ωB97M-V/SMD//B3LYP-D4 predicts that the second transition state in the aqueous cleavage of the Si-N bond of Si(NHSiH3)2(NH2)-NH2 (a cluster model of silicon nitride) by F⁻ with NH4⁺ (3 further explicit waters, etchant at 1 mol/L, its parts already together, associative path; at this point: Si-N breaks) has a Si-N Wiberg bond order (bond to the leaving group) of 0.12, a net atomic charge of the silicon centre from intrinsic atomic orbitals of 1.81 e and a leaving N atom charge (IAO) of -0.84 e.
LAK on r2SCAN geometries gives an O atom (bonded to 1 In and 2 Ga; 3.58 Å from the defect) at interstitial H (charge +1; as a hydroxyl; nearest metals Ga at 2.4 Å, Ga at 2.7 Å, Ga at 2.7 Å, Ga at 3.4 Å and In at 3.5 Å) in In-Ga-Zn oxide (amorphous, 2:3:1 metal atomic ratio) (remark: such values missed their lab check; a learned potential made the glass) a ¹⁷O quadrupolar coupling constant C_Q of 4.80 MHz.
r2SCAN on r2SCAN+rVV10 geometries gives a C atom (bonded to 3 H and C; one of 3 alike) of intact adsorbed tBuNH2 on bare Ir(111) (coverage 0.98 per nm²) a Bader effective charge of carbon in the ground state of -0.01 e, a Bader charge on C in the core-hole state, including the charge of the hole of -1.11 e, an adsorbate Bader electron gain in the core-hole state (overstates charge transfer) of 0.34 and a spread of the C 1s initial-state shifts across like atoms (highest minus lowest) of 0.28 eV.
PBE0-D3(BJ)//ωB97X-D3(BJ) gives the gas-phase dissociative ionization e⁻ + LaH(iPr)2 → La(iPr)2 + H⁺ + 2 e⁻ (remark: not checked against measurements) a thermochemical threshold at 0 K of 16.51 eV.
GGA-PBEsol gives Al-doped polar orthorhombic ZrO2 (Pca2₁) with Al on 12.5% of cation sites, compensating vacancies on 3.12% of O sites, and the dopants filling adjacent cation planes normal to b in turn (homogeneous switching, Pca2_1 → Pbcm → Pca2_1 with O crossing the cation planes, stress-free Zr28Al4O62 cell) (remark: the same calculation in r2SCAN+rVV10 missed its lab check; the polar phase is strongly distorted; includes an atom's hop to another site; real films switch at far lower fields) an intrinsic coercive field from the maximum slope of the switching path, forward of 16.6 MV/cm and an intrinsic switching field from the maximum slope of the energy path, backward of 15.8 MV/cm.
TASK predicts that oxygen vacancy near the a-ZrO2/a-Al2O3 interface (0.9 Å into the a-Al2O3 from interface 1) (remark: one site in one model; shallow levels aren't counted; includes a wider rearrangement of the stack; a lower structure may be missing) has a thermodynamically stable charge state with E_F at the valence band maximum of amorphous ZrO2 of 2 e and a q at E_F = E_CBM of amorphous ZrO2 of 0.00 e.
rev-vdW-DF2 predicts that (CH3)3CN-precovered Mo(110) (2.9 (CH3)3CN per nm²) with adsorbed CH2OH (simulation cell of 1.75 nm² in the surface plane) has a d(C_ads–Mo_surf), shortest of 2.25 Å, a d(O_ads–Mo_surf), shortest of 2.25 Å, a longest C-H bond length in the adsorbate of 1.13 Å, a C-O bond length of the adsorbed species of 1.49 Å and an O-H bond length of the adsorbed species of 0.98 Å.
PBEsol on r2SCAN+rVV10 geometries predicts that a free-standing (001) slab of polar orthorhombic (Pca21) ZrO2 with 6 cation layers (c polar, 53 Å² 1×2 cell, 2 × (OH⁻ on the P+ surface, H⁺ on the P− surface), 1 Ca replacing Zr in the outermost cation layer at P+, 1 oxygen vacancy per cell) (remark: not checked against measurements; the doped film is only metastable) has an energy of solution per Ca ion, rock-salt CaO taken up, monoclinic ZrO2 given off of -0.552 eV per Ca.
ωB97M-V//r2SCAN+rVV10 gives hexafluorobutadiene adsorbed on bare hexagonal La2O3(0001) (coverage 0.83 per nm², reacted: split into 3 × F (on La) and C4F3 (on La and O), 3 C-F bonds opened) (remark: not checked against measurements; other products may be lower) a reactive chemisorption energy, gas-phase reference (negative = exothermic) of -5.38 eV.
HSE06 at r2SCAN's lattice predicts that a C_{i}-C_{i} pair in 4H-SiC [P6_3mc] (4H polytype, charge +1, Cs symmetry, local vibrational mode: the highest of 4, shared by the defect's C and C) has a harmonic frequency of 1713 cm^-1.
HISS predicts that a Ge•(Si₂Ge) dangling bond near the relaxed Si0.5Ge0.5(001)/SiO2 boundary (0.5 Å into the Si0.5Ge0.5 from interface 2, total charge 0, reaction: Ge-H + H2O → Ge-OH + H2) (remark: one path at one site in one model; not checked against measurements) has a forward energy barrier of 2.44 eV.
harmonic transition-state theory on rev-vdW-DF2 predicts that the decomposition of surface-bound CH2CHCH2 to surface-bound CH2CHCH and H on Si-terminated MnP-type RhSi(011) (b < a < c) bearing a Cl precoverage of 6.3 per nm² (simulation cell of 1.58 nm² in the surface plane) (remark: this method missed its lab check on clean surfaces' barriers; the barrier may be too low, as DFT didn't follow the whole path) has a log10 k_fwd (s⁻¹) at 200 °C of 4.4, a log10 k_fwd (s⁻¹) at 300 °C of 6.0, a log10 k_fwd (s⁻¹) at 400 °C of 7.1 and a log10 of the reverse rate coefficient in s⁻¹ per surface site at 300 °C, for unit coverages of the reacting species of 3.4.
r2SCAN+rVV10 on rescaled r2SCAN geometries gives C interstitial migration in NbN [P-6m2] (resting state: C_N + kicked-out N) (remark: not checked against measurements) a diffusion barrier in the (001) plane without zero-point correction of 2.13 eV and a ZPE-corrected (001) in-plane migration barrier (ZPE from r2SCAN) of 2.06 eV.
r2SCAN + harmonic transition-state theory predicts that O interstitial migration in Mo2C [Pbcn] (slowest axis ∥ [100]) (remark: not checked against measurements; the lowest interstitial has a host atom off its site, which may take a high barrier to reach; in the undisturbed crystal it would dissolve less, bind to vacancies more strongly and perhaps move faster; most of the impurity would be trapped at vacancies, so a measured diffusivity would be lower; reaching this path from the most stable site may cost more) has a common logarithm of the diffusion constant in m² s⁻¹ at 100 °C of -33.3, a common logarithm of the diffusion constant in m² s⁻¹ at 400 °C of -21.2, a common logarithm of the diffusion constant in m² s⁻¹ at 800 °C of -15.6, an activation energy for diffusion from the Arrhenius slope at 400 °C of 2.00 eV and a common logarithm of the diffusion frequency factor D₀ in m²/s at 400 °C of -6.2.
HISS gives Cl-doped amorphous In-Zn-O (one Cl_O, In:Zn = 1:3) (remark: a learned potential made the glass; not checked against measurements; a lower hop is often missed; one hop doesn't show how mobile it is) a σ over sites of the minimum single-hop migration barrier, Cl at q = +1 of 0.90 eV.
r²SCAN gives Ti on Hf's site next to interstitial H in HfO2 [Pca21] (in its lowest form at each charge) (remark: not checked against measurements) a trap level E_t − E_v (+/0) of 2.96 eV, a pressure coefficient of the (+1/0) transition level relative to the valence band maximum of 17 meV/GPa and a ∂(E_CBM − ε(+1/0))/∂P of -6 meV/GPa.